DFT results

BeCN₂ (Cmm2, orthorhombic) by DFT (r2SCAN) → total magnetic moment per atom 0.00 Bohr magnetons per atom
ThUCu₂Ga₆ (P4mm, tetragonal) by DFT (PBE) → total magnetic moment per atom 0.28 Bohr magnetons per atom
LuHfTaO₆ (C2/c, monoclinic) by DFT (PBE) → calculated density 9.27 g/cm^3, energy relative to competing phases 103 meV atom⁻¹, cohesive energy of the solid 7.36 eV per atom
BaNi₂Sn₂ (I4/mmm, tetragonal) by DFT (r2SCAN) → calculated density 6.98 g/cm^3, energy relative to competing phases 65 meV atom⁻¹, cohesive energy of the solid 3.95 eV per atom, electronic density of states at the Fermi level N(EF) 0.67 per eV per atom
In₃GaP₄ (I4̄2m, tetragonal) by DFT (r2SCAN) → formation energy per atom -0.40 eV per atom
O3-type NaCrO₂, element: Cr by PBEsol+U+V → mean linear-response U 6.27 eV, metal–ligand Hubbard ⟨V⟩ (LR) 0.95 eV, d character of the VBM (PBEsol+U+V) 19 %
Ba₂Fe₂O₅ (I4/mmm, tetragonal) by r2SCAN+U → calculated density 5.89 g/cm^3
YCuZnAs₂ (P3m1, trigonal) by DFT (r2SCAN) → calculated density 6.27 g/cm^3, energy relative to competing phases 9 meV atom⁻¹, cohesive energy of the solid 3.86 eV per atom
Sr₂Mn₂NiSb₄ (P4mm, tetragonal) by the learned potential PET-OMATPES, at its own relaxed structure and not DFT's → equilibrium volume predicted by a machine-learned interatomic potential 25.64 A^3/atom, formation energy from a machine learning potential at its own optimized geometries -0.662 eV per atom, machine-learned force field energy above the hull of competing phases at MLFF-optimised geometries 65 meV atom⁻¹
scheelite-type RbOsO₄ by DFT (r2SCAN) → V/N 18.9 A^3/atom
orthorhombic PbF₂ by r2SCANh → total magnetic moment per atom 0.00 Bohr magnetons per atom
LuHgSn (P6̄2m, hexagonal) by DFT (r2SCAN) → calculated energy band gap 0.00 eV
Rb₈Pd₃Sb₈ (C2/m, monoclinic) by r2SCAN+rVV10 → formation energy per atom -0.53 eV per atom
RhO(OH) (Pmn2₁, orthorhombic) by DFT (r2SCAN) → calculated energy band gap 1.36 eV
SrPbWO5 (C2/m) by DFT (r2SCAN) → formation energy per atom -2.39 eV per atom
Pt2IrSi (C2/m), no spin by DFT (r2SCAN) → formation energy per atom -0.44 eV per atom